DFT results

rhombohedral AlBiMg7Te7 (space group R3m)
functional: r2SCAN+rVV10
E_form: -0.84 eV per atom

WFe39Co2Si12As4 (space group Cmm2)
functional: r2SCAN
E_form: -0.16 eV per atom

orthorhombic Ni2Se3 (space group Pbcn)
functional: r2SCAN+rVV10
E_form: -0.30 eV per atom

tetragonal AuHf (space group P4/nmm)
functional: r2SCAN
E_form: -0.58 eV per atom

hexagonal InS6Ta3 (space group P-62m)
functional: r2SCAN
E_form: -1.14 eV per atom

monoclinic BiClHgO2 (space group P21/m)
functional: r2SCAN+rVV10
E_form: -1.05 eV per atom

HfTi4N5 (space group I4/mmm)
functional: r2SCAN
E_form: -1.91 eV per atom

trigonal As2Cl9Rb3 (space group P-3m1)
functional: r2SCAN+rVV10
E_form: -1.55 eV per atom

tetragonal thallium gallium ditelluride (space group I-42d)
functional: r2SCAN+rVV10
E_form: -0.36 eV per atom

orthorhombic HI2Na3 (space group Cmcm)
functional: r2SCAN
E_form: -1.05 eV per atom

hexagonal gallium monotelluride
functional: HSE06+D3
E_form: -0.40 eV per atom
lab value: GaTe (C2/m): formation enthalpy -78 kJ/mol, or -0.40421 eV/atom (298 K, calorimetry)

monoclinic Co2Mg3O8Sc2 (space group C2/m)
functional: HSE06
E_form: -2.65 eV per atom

triclinic Ga2Nb11O18 (space group P-1)
functional: r2SCAN
E_form: -2.42 eV per atom

rhombohedral Co3Hf2Nb (space group R-3m)
functional: r2SCAN
E_form: -0.18 eV per atom

tetragonal Al12K3N10O4 (space group P-42m)
functional: r2SCAN+rVV10
E_form: -1.81 eV per atom

rhombohedral BaBi2CsO12Ta3 (space group R-3m)
functional: r2SCAN
E_form: -2.60 eV per atom

orthorhombic Pd3Rb2S4 (space group Fmmm)
functional: r2SCAN
E_form: -0.86 eV per atom

columbite-type zinc metavanadate
functional: r2SCAN+rVV10
E_form: -2.38 eV per atom

orthorhombic BLaN2 (space group Pnma)
functional: r2SCAN
E_form: -1.44 eV per atom

rhombohedral ordered In0.5Ga0.5Te (space group R3m)
functional: r2SCAN+rVV10
E_form: -0.40 eV per atom

tetragonal Ag5Al4AuO18Si4 (space group I41/amd)
functional: r2SCAN
E_form: -2.04 eV per atom

tetragonal Al2BiTe4 (space group P-4n2)
functional: r2SCAN+rVV10
E_form: -0.31 eV per atom

rhombohedral Hf2LaN4Nb (space group R-3m)
functional: r2SCAN
E_form: -1.65 eV per atom

tetragonal CuMn3 (space group P4/nmm)
functional: r2SCAN
E_form: -0.02 eV per atom